Relaxed structures from a DFT study of S on O's site next to interstitial Cu in SiO2 (P3221)

They can include metastable forms, forms that only their symmetry keeps from distorting, and reference structures, such as a clean host or a free molecule. Many lattices were held, and may come from another functional. Learned potentials proposed many of the starting structures, and made any amorphous part.

A supercell with the defect (1 Cu, 95 O, 1 S and 48 Si atoms, net moment 1 μB), relaxed in HSE06:
145
Lattice="-12.2981 4.2602 0 -2.4596 -12.7805 0 7.3788 4.2602 10.8321" pbc="T T T"
Si -1.181 -2.014 0.016
Si -8.544 2.226 0.033
Si -13.322 -6.208 0.06
O -2.144 -6.135 0.415
O -4.562 -10.238 0.624
O -7.029 -6.032 0.624
O -9.53 -1.777 0.592
O -4.671 -1.812 0.648
O -11.856 -6.084 0.697
O -7.089 2.448 0.678
O -12.029 2.469 0.678
O -9.429 -6.933 1.097
O -7.12 -2.695 1.098
O -4.573 1.927 1.131
O -2.095 -10.959 1.168
O -4.582 -6.75 1.168
O -2.2 -2.483 1.173
O -12.002 -2.44 1.167
O -9.567 1.756 1.186
Si -1.215 -6.485 1.681
Si -3.565 -10.738 1.785
Si -10.856 -6.67 1.797
Si -6.037 -6.499 1.812
Si -8.527 -2.258 1.758
Si -3.647 -2.224 1.821
Si -11.016 1.993 1.838
Si -6.014 2.081 1.82
O -11.437 -8.033 2.424
O -1.642 0.668 2.437
O -6.533 -7.87 2.488
O -1.706 -7.797 2.467
O -4.145 -3.57 2.536
O 0.772 -3.634 2.526
O -9.163 -3.514 2.53
O -6.359 0.691 2.536
O -1.345 -5.198 2.642
O -8.272 -1.002 2.715
O -3.53 -9.619 2.944
O -3.579 -1.036 2.905
O -6.009 3.236 2.948
O -10.732 -5.593 2.966
O -5.988 -5.367 2.954
O 1.36 -1.135 2.987
Si -0.388 -4.228 3.481
Si -2.618 -8.476 3.608
Si -7.514 -8.445 3.633
Si -10.071 -4.288 3.613
Si -7.397 0.029 3.57
Si -2.638 0.085 3.564
Si -9.963 4.249 3.598
Si -5.08 -4.241 3.661
O 0.959 -7.664 4.115
O -1.245 -3.028 4.127
O -8.422 -7.27 4.248
O -8.361 1.184 4.176
O -3.567 1.24 4.187
O 1.441 1.179 4.208
O -3.586 -7.387 4.289
O -6.05 -3.154 4.342
O 0.235 -5.105 4.669
O -1.684 -9.122 4.754
O -4.137 -4.885 4.801
O -9.124 -4.803 4.817
O -6.557 -0.638 4.775
O -1.765 -0.55 4.768
O -9.054 3.645 4.792
O -4.19 3.683 4.832
Si 0.99 -6.437 5.176
Si -1.243 -1.958 5.33
S -9.32 -1.713 5.296
Si -8.552 -6.174 5.428
Si -8.508 2.251 5.364
Si -3.658 2.28 5.416
Si 1.299 2.276 5.387
Si -3.66 -6.275 5.453
Si -6.066 -2.006 5.48
O 0.257 -1.753 5.898
O -4.566 -1.773 6.035
O -2.21 -6.079 6.12
O -7.113 -5.915 6.102
O -7.124 2.446 6.137
O -2.209 2.483 6.081
O 2.726 2.528 6.082
O 2.689 -2.543 6.456
O 0.263 1.741 6.507
O 0.26 -6.872 6.554
O -4.683 -6.751 6.599
O -2.131 -2.492 6.562
O -4.658 1.71 6.55
O -7.094 6.04 6.559
O -6.971 -2.438 6.733
Cu 2.55 -4.679 7.051
Si 1.233 -2.184 7.081
Si -1.169 -6.572 7.242
Si -3.591 -2.27 7.216
Si -1.17 1.982 7.206
Si 3.758 2.028 7.214
Si -6.123 -6.455 7.254
Si -6.082 1.946 7.263
Si -8.406 -2.185 7.491
O 0.812 -3.622 7.735
O 3.262 0.622 7.83
O -4.082 -3.658 7.868
O -9.039 -3.645 7.855
O -6.581 0.57 7.944
O -1.652 0.603 7.889
O -4.208 4.946 7.875
O -1.666 -7.917 7.959
O 1.312 -1.078 8.225
O -1.021 -5.404 8.349
O -6.003 -5.35 8.424
O -3.521 -1.157 8.381
O -5.99 3.093 8.387
O -1.088 3.104 8.359
O 3.836 3.127 8.39
O -7.934 -1.557 8.948
Si 2.299 -0.017 8.943
Si 2.331 -8.516 9.02
Si -0.091 -4.254 8.956
Si -2.6 -0.017 9.042
Si -5.091 4.26 9.033
Si -5.017 -4.24 9.052
Si -0.179 4.22 9.072
Si -7.333 -0.092 9.221
O -0.982 -3.074 9.568
O 1.388 1.109 9.623
O 1.403 -7.377 9.688
O 3.794 -3.33 9.686
O -5.863 -3.061 9.728
O -3.552 1.117 9.672
O -6.048 5.357 9.717
O -1.118 5.352 9.718
O 3.186 -0.773 10.045
O 0.906 -4.833 10.074
O -4.087 -4.911 10.188
O -1.684 -0.65 10.218
O -4.114 3.639 10.154
O 0.713 3.563 10.241
O 5.711 3.624 10.183
O -6.275 -0.433 10.399
Si 3.732 -2.111 10.745
Si 1.375 -6.206 10.793
Si -1.096 -2.031 10.799
Si 1.268 2.173 10.827
Si -3.618 2.257 10.813
